We ran HSE06 on trigonal AgLi₂LaP₂ in P3̄m1 (uniaxially strained by +3% along [0001], zero transverse strain) and found that its calculated smallest direct gap is 0.942 eV, its energy relative to the unstrained cell is 6.422 meV/atom and its uniaxial stress, positive in tension is 3.669 GPa.
When orthorhombic Ti₂GeSi₂ in Immm (lattice parameters set to Ti₂PtSi₂ values) is calculated with r2SCAN, the calculated band gap is 0.00 eV.
When tetragonal Sc₃CoPt₂ in P4/mmm is calculated with PET-OMat-S (machine-learned potential), the highest zone-centre vibration of the computed cell is 273.9 cm⁻¹.
When orthorhombic potassium cyanide in Pmmn (shear strain of +2.25% between the [001] and [100] directions) is calculated with r²SCAN+D3(BJ) (remark: without LO-TO splitting), the highest zone-center phonon is 2148 cm-1.
When hexagonal Sc₂Sn in P6₃/mmc is calculated with r2SCAN, the resistivity times mean free path, ρλ (along c) is 6.856 10⁻¹⁶ Ω m².
When cubic CoV in Pm3̄m is calculated with PBEsol+DMFT, the largest lasting moment of a d shell in the paramagnet is 0.819 μB, the largest instantaneous moment of a d shell is 1.987 μB and the mass enhancement of the quasiparticles is 2.232.
We ran r2SCAN on tetragonal CsZn₄P₂As in P4/mmm (lattice parameters set to CsCd₄P₂As values) and found that its lowest optical phonon at the zone centre (negative if imaginary) is 15.05 cm⁻¹.
We ran r2SCAN on trigonal B₂Al₄AsSb₅ in P3m1 (shear strain of +4.5% between the [0001] and [11̄00] directions) and found that its energy relative to the unstrained cell is 5.306 meV/atom and its shear stress is 1.534 GPa.